## SrIrSiN (P4/nmm)
r2SCAN meta-GGA results
reflectance at 450 nm: 33 %
reflectance at 550 nm: 34 %
reflectance at 633 nm: 39 %
reflectance at 650 nm: 40 %

## CoRh2InB (P4/mmm)
r2SCAN meta-GGA results
reflectance at 450 nm: 48 %
reflectance at 550 nm: 57 %
reflectance at 633 nm: 61 %
reflectance at 650 nm: 61 %

## ZrCuAl (P-62m)
r2SCAN meta-GGA results
reflectance at 450 nm: 54 %
reflectance at 550 nm: 55 %
reflectance at 633 nm: 55 %
reflectance at 650 nm: 55 %

## Sr3Ag2In3 (Cmcm)
r2SCAN meta-GGA results
reflectance at 450 nm: 49 %
reflectance at 550 nm: 60 %
reflectance at 633 nm: 62 %
reflectance at 650 nm: 62 %

## YCu3Zn2 (P6/mmm)
r2SCAN meta-GGA results
reflectance at 450 nm: 46 %
reflectance at 550 nm: 65 %
reflectance at 633 nm: 75 %
reflectance at 650 nm: 77 %

## Hf4C2BiSb (P-6m2)
r2SCAN meta-GGA results
reflectance at 450 nm: 44 %
reflectance at 550 nm: 51 %
reflectance at 633 nm: 57 %
reflectance at 650 nm: 58 %

## Nb12ZnIn3 (Pmmm)
r2SCAN meta-GGA results
reflectance at 450 nm: 57 %
reflectance at 550 nm: 58 %
reflectance at 633 nm: 62 %
reflectance at 650 nm: 63 %

## CaRhPtAl5 (Imm2)
r2SCAN meta-GGA results
reflectance at 450 nm: 53 %
reflectance at 550 nm: 54 %
reflectance at 633 nm: 58 %
reflectance at 650 nm: 59 %

## VCoNiPt (Pmmm)
r2SCAN meta-GGA results
reflectance at 450 nm: 68 %
reflectance at 550 nm: 70 %
reflectance at 633 nm: 70 %
reflectance at 650 nm: 69 %

## L10-ordered FeAu
r2SCAN meta-GGA results
reflectance at 450 nm: 46 %
reflectance at 550 nm: 54 %
reflectance at 633 nm: 68 %
reflectance at 650 nm: 69 %

## orthorhombic DyPdAl
r2SCAN meta-GGA results
reflectance at 450 nm: 54 %
reflectance at 550 nm: 58 %
reflectance at 633 nm: 59 %
reflectance at 650 nm: 60 %

## Sr3Pd4Si2 (C2/m)
r2SCAN meta-GGA results
reflectance at 450 nm: 45 %
reflectance at 550 nm: 52 %
reflectance at 633 nm: 61 %
reflectance at 650 nm: 63 %

## Sr (R-3m)
r2SCAN meta-GGA results
reflectance at 450 nm: 62 %
reflectance at 550 nm: 61 %
reflectance at 633 nm: 62 %
reflectance at 650 nm: 61 %

## HfNb2 (I4/mmm)
r2SCAN meta-GGA results
reflectance at 450 nm: 53 %
reflectance at 550 nm: 54 %
reflectance at 633 nm: 58 %
reflectance at 650 nm: 60 %

## Sr3Ga2Si2 (Immm)
r2SCAN meta-GGA results
reflectance at 450 nm: 44 %
reflectance at 550 nm: 43 %
reflectance at 633 nm: 40 %
reflectance at 650 nm: 40 %

## V4GaC2Sb (P-6m2)
r2SCAN meta-GGA results
reflectance at 450 nm: 47 %
reflectance at 550 nm: 58 %
reflectance at 633 nm: 53 %
reflectance at 650 nm: 54 %

## Li3CdGa (P21/m)
r2SCAN meta-GGA results
reflectance at 450 nm: 47 %
reflectance at 550 nm: 50 %
reflectance at 633 nm: 54 %
reflectance at 650 nm: 54 %

## VMnRuSi (F-43m)
r2SCAN meta-GGA results
reflectance at 450 nm: 64 %
reflectance at 550 nm: 62 %
reflectance at 633 nm: 63 %
reflectance at 650 nm: 63 %

## Y3NiPt2Sn3 (P-62m)
r2SCAN meta-GGA results
reflectance at 450 nm: 44 %
reflectance at 550 nm: 47 %
reflectance at 633 nm: 55 %
reflectance at 650 nm: 56 %

## Fe5Ga (Cmmm)
r2SCAN meta-GGA results
reflectance at 450 nm: 50 %
reflectance at 550 nm: 53 %
reflectance at 633 nm: 55 %
reflectance at 650 nm: 56 %

## PdPb2 (I4/mcm)
r2SCAN meta-GGA results
reflectance at 450 nm: 61 %
reflectance at 550 nm: 65 %
reflectance at 633 nm: 69 %
reflectance at 650 nm: 70 %

## ordered Hf0.5Ti0.5Ni2Al (P-6m2)
r2SCAN meta-GGA results
reflectance at 450 nm: 51 %
reflectance at 550 nm: 53 %
reflectance at 633 nm: 49 %
reflectance at 650 nm: 48 %

## HfNbIr6 (P4/mmm)
r2SCAN meta-GGA results
reflectance at 450 nm: 61 %
reflectance at 550 nm: 57 %
reflectance at 633 nm: 53 %
reflectance at 650 nm: 52 %

## Sc8P3NSe3 (R-3m)
r2SCAN meta-GGA results
reflectance at 450 nm: 31 %
reflectance at 550 nm: 26 %
reflectance at 633 nm: 29 %
reflectance at 650 nm: 29 %